Formula; Symmetry; System; Theory; Remark; Result
vacant O site near the interface of the HfO₂/SiO₂ stack on the (001) face of Si; -; 0.1 Å into the amorphous HfO2 from interface 3, the second interface of SiO2 with HfO2, at a site bonded to 2 Hf + 1 Si; HSE06; one site in one model; "net spin moment (charge state +2) 0.00 μB; shortest distance across the vacancy, Hf-Hf (charge state +2) 3.37 Å"
α-quartz SiO₂(0001), initially bare and closed by siloxane bridges, with 3.5 HCl per nm² added; -; recoil ejection of H from the surface, kick along the outward normal to the H atom, which has 1 H-O bond to the surface and is outermost, 1.44 nm² cell at 0 K, one trajectory after a recoil of 5.906 eV; r²SCAN molecular dynamics; -; "rise of the H (at 1.73 fs) 0.53 Å; rise of the H (at 4.29 fs) 1.03 Å; rise of the H (at 9.49 fs) 1.55 Å; rise of the H (at 16.7 fs) 2.07 Å; rise of the H (at 23.25 fs) 2.52 Å"
amorphous phase of GeSe₂; -; reaction Ge-Se + HBr → Ge-Br + H-Se of one molecule with one Ge-Se bond, at one 2.36 Å bond picked as typical, with the attacked Ge bonded to 4 Se, and the leaving Se to 2 Ge at an angle of 102° to the bond; r²SCAN on r²SCAN+rVV10 geometries; "barely checked against measurements; a learned potential made the glass; probably about 0.2 eV too low, to judge by coupled cluster on molecules"; "transition-state energy (relative to the free gas and the empty glass) 1.39 eV; activation barrier (from the molecule's lowest state beside the bond) 0.45 eV"
Si-C bond breaking by HF in the water-solvated Si(OH)₃-CH₃ cluster model of a low-permittivity organosilicate; -; 2 further explicit waters, etchant at 1 mol/L, associative path; ωB97M-V/SMD//B3LYP-D4; "this method missed its lab check; the change with temperature is unreliable"; "Gibbs energy barrier at 80 °C (largest rise from the reactants or any minimum reached first) 178.5 kJ/mol; log10 of the Eyring rate per bond in s⁻¹ (80 °C, 1 mol/L of etchant) -13.5"
monoclinic ZrO₂; P2₁/c, no. 14; Si_Zr–Ca_Zr complex, charge -2, atom: Si with 4 O at 1.62 to 1.70 Å, part of the defect; PBEsol ΔSCF on r²SCAN geometries; "such values missed their lab check; the frozen core may make Si's shifts 10 to 20% too large"; core-level Si 2p binding-energy shift (relative to Si on Zr's site at charge 0) -0.62 eV
OH-terminated amorphous Ta₂O₅ (4.7 OH nm⁻²); -; "C atom (in C6H15O3Ti; bonded to 3 H and C; one of 4 alike) of the adsorbed product of the step O-Ti(OiPr)3* + H2O → O-Ti(OH)(OiPr)2* + iPrOH (earlier: Ti(OiPr)4 binds at O-H and loses OiPr as iPrOH), coverage 0.79 per nm²"; PBEsol ΔSCF on r²SCAN+rVV10 geometries; "not checked against measurements; one small patch, and a learned potential made the glass; the surface is metastable, as it has a lower form; the product may have lower forms"; core-level C 1s binding-energy shift (relative to C bonded to 3 H and C in gaseous Ti(OiPr)4) -1.00 eV
rutile GeO2; P42/mnm; Pt on Ge's site, charge +1, spin 1/2, about D2h symmetry, nucleus: O with 1 Pt at 1.91 Å and 2 Ge at 1.92 Å, 1.91 Å from the atom with the most spin, mean of 2 alike; r²SCAN on HSE06 geometries; in a test radical the isotropic part was over 25% off the all-electron value; "isotropic ¹⁷O hyperfine coupling a -17.1 MHz; axial ¹⁷O hyperfine coupling b (A∥ = a + 2b) -22.2 MHz"
Si₀.₅Ge₀.₅(100)-(2×1), with one F on each dimer atom; -; etch step (*Ge)2(*GeF)SiF + F(g) → (*Ge)(*GeF)SiF2 + *Ge• (F• breaking the Si-Ge back bond, from the Si side), at a site where one Si atom starts bonded to F at 1.59, Ge at 2.38, Ge at 2.39, Ge at 2.46 Å, 1.22 nm² cell; r²SCAN+rVV10; "not checked against measurements; its electronic state is in doubt; one random arrangement of the alloy"; reaction energy (from the separated reactants to the product) -3.95 eV
Ni₅₄Al₃₆N₁₀ in the amorphous state; -; melt-quenched, begun with parallel moments, atoms at rest; r²SCAN + Kubo-Greenwood on PBEsol geometries; "the same calculation in PBEsol missed its lab check on glasses; this functional tends to overestimate metals' moments; a learned potential made the glass"; "residual resistivity of one spin channel alone (spin parallel to the starting moments) 300 μΩ cm; residual resistivity of one spin channel alone (spin antiparallel to the starting moments) 310 μΩ cm"
low-density amorphous InGaZnO₄ (5.24 g/cm³); -; "Ga atom (bonded to 4 O; 4.00 Å from the defect) at an O vacancy (charge +2; the missing O was bonded to 1 In, 1 Ga and 1 Zn; nearest metals Zn at 1.8 Å, In at 2.3 Å, Ga at 2.5 Å, Ga at 3.5 Å and In at 4.0 Å)"; r²SCAN; "such values missed their lab check; a learned potential made the glass; includes a lasting rearrangement of the glass"; "quadrupole coupling C_Q of ⁷¹Ga 25.0 MHz; field-gradient asymmetry η 0.47"
Si(110), with one H on each top Si atom; -; "etch step H2O2(g) → H2O (near the surface, with no covalent bond to it) + O (on the site's own Si and its neighbour Si), with the surface's Si-Si parted (the first reaction of H2O2 near the Si-Si back bond of (*Si)(*SiH)SiF2; once the site has reacted with 1 HF), 1.25 nm² cell"; transition-state theory on HSE06-D3(BJ)//r²SCAN+rVV10 with a CCSD(T) cluster correction; "r2SCAN+rVV10 missed its lab check on barriers; another bond may react more easily"; "log10 of the rate of crossing the barrier in s⁻¹ (from the gas at 1 Torr, per free site, 25 °C) -5.5; log10 of the rate of crossing the barrier in s⁻¹ (from the gas at 1 Torr, per free site, 250 °C) -2.4; log10 of the rate of crossing the barrier in s⁻¹ (from the gas at 1 Torr, per free site, 600 °C) -0.6; log10 of the rate constant of crossing the barrier in s⁻¹ (from the adsorbed state, 25 °C) 0.5; log10 of the rate constant of crossing the barrier in s⁻¹ (from the adsorbed state, 250 °C) 5.2; log10 of the rate constant of crossing the barrier in s⁻¹ (from the adsorbed state, 600 °C) 7.7"
reaction Ir(MeCp)(cod)* + O* → Ir(cyclo[C(CH2)CHCHCHCH])(cod)* + OH* on Ir(211) precovered with 7.7 O per nm²; -; 1.82 nm² cell, cod: 1,5-cyclooctadiene; harmonic transition-state theory on rev-vdW-DF2; "this method missed its lab check on clean surfaces' barriers; an adsorbed state may be short-lived; may be too fast, as any rise to the separated fragments isn't counted"; "log10 of the forward rate constant in s⁻¹ (200 °C, per site at unit coverages) 1.5; log10 of the forward rate constant in s⁻¹ (300 °C, per site at unit coverages) 3.5; log10 of the forward rate constant in s⁻¹ (400 °C, per site at unit coverages) 4.9"
amorphous AlF3; -; reaction Al* + 3 F* + NH3(g) → Al vacancy + AlF3(NH3)(g) at a top Al atom (originally bonded to 5 F), 1.39 nm² cell; r²SCAN+rVV10; "not checked against measurements; one site of one small amorphous model"; overall reaction energy per atom removed 2.52 eV
Ni on the Ti site at the (113) twin boundary in C54 TiSi₂; -; one solute atom per 0.72 nm², with a the shortest axis and c the longest; r²SCAN; not checked against measurements; segregation energy from a substitutional site in bulk TiSi2 (negative if bound) (most stable site) -1.89 eV
monoclinic HfO₂(001) hydroxylated to 7.6 bridged OH groups/nm²; -; "Hf atom (in C11H24HfN3; bonded to 3 N and 5 C, and to O of the surface) of reacted HfCp(NMe2)3 (turned into C11H24HfN3 (with H from the slab, on Hf and O)), coverage 0.95 per nm²"; HSE06 ΔSCF on r²SCAN+rVV10 geometries; "its lab check passed, but had no case like this; other products may be lower; less sure for a transition metal in a compound"; core-level Hf 4f7/2 binding-energy shift (relative to the substrate's own line) 0.44 eV
AlN; -; Zn_Al center, charge 0, spin 1/2, about C3v symmetry, nucleus: Al with 4 N at 1.87 to 1.90 Å, 1.9 Å from the atom with the most spin, mean of 3 alike; HSE06; the isotropic part lacks core polarization; "isotropic ²⁷Al hyperfine coupling a -23.8 MHz; axial ²⁷Al hyperfine coupling b (A∥ = a + 2b) 1.01 MHz"